Calculated properties

crystal & method & remark & low-frequency dielectric constant \\
\hline
amorphous Hf-Mg-O (cation ratio Hf:Mg = 92:8) & r²SCAN & a learned potential made the glass & 19.0 \\
amorphous Si-Na-O (cation ratio Si:Na = 79:21) & r²SCAN & a learned potential made the glass & 5.12 \\
amorphous aluminum silicon titanium lanthanum oxide (Al₀.₅₈Si₀.₂₅Ti₀.₁₁La₀.₀₆O₁.₆₈) & r²SCAN & a learned potential made the glass & 9.76 \\
amorphous Hf77Si15Zr8 oxynitride with 42% N & r²SCAN & a learned potential made the glass & 22.0 \\
amorphous Ge25Si8Se53Te14 & r²SCAN & a learned potential made the glass & 10.8 \\
amorphous Si55Ca20Zr17B8 oxide & r²SCAN & a learned potential made the glass & 7.56 \\
amorphous zinc indium tin gallium oxide (Zn₀.₄₆In₀.₂₆Sn₀.₁₅Ga₀.₁₃O₁.₃₄₅) & r²SCAN & a learned potential made the glass & 14.8 \\
amorphous Si₀.₃₁₁C₀.₆₈₉:H (39 at.% H, density 1.984 g/cm³) & r²SCAN & a learned potential made the glass & 5.76 \\